When HfZrO<sub>4</sub> (P-4m2, no. 115) (+2.4% uniaxial strain along [001], other dimensions held) is calculated with GW (G0W0 from LDA), the calculated minimum vertical band gap is 6.247 eV.
We ran LAK on Pb2ZrSnO6 (Amm2) (on the lattice of Pb2TiSnO6) and found that its calculated minimum vertical band gap is 3.100 eV.
When SnPbGe2Se4 (Pm) (+1.5% biaxial strain in the (001) plane) is calculated with HSE03, the calculated minimum vertical band gap is 1.014 eV.
We ran GW (G0W0 from PBE) on B1 RbBr (at 1 GPa) and found that its calculated minimum vertical band gap is 6.803 eV. Experimentally, RbBr (rocksalt, Fm-3m) at ambient pressure has a band gap of 7.4 eV.